First-principles data

C5H8ClN3 (space group C2/m) by r²SCAN+rVV10 → mean electron mass 3.80 m_e
Au4Mg2YBa (space group R-3m) by r²SCAN → nearest neighbours (Mg–Au) 2.79 Å, nearest neighbours (Y–Au) 2.90 Å, nearest neighbours (Ba–Au) 3.44 Å
Pt4La3P4 (space group Immm) by r²SCAN → volume 20 Å³/atom
A15 W3Si by r²SCAN (remark: metallic, and in good metals electrons carry most of the heat) → electronic thermal conductivity by Wiedemann Franz at 300 K 52 W/(m K), bulk over shear modulus 1.95, longitudinal sound speed 5.56 km/s, transverse sound speed 3.07 km/s, mean sound speed 3.42 km/s, Debye temperature 414 K, minimum lattice thermal conductivity 1.1 W/(m K)
AlHgTe2 (space group I4/mcm) by HSE → theoretical band gap with spin-orbit coupling 0.00 eV
Mn6Si5 (space group Ibam) by r²SCAN → bulk modulus 157 GPa
Zn3Ni2Yb (space group P6/mmm) by r²SCAN → states at the Fermi level 0.63 per eV per atom
PdSrCl6 (space group R-3m) by HSE → theoretical band gap 1.8 eV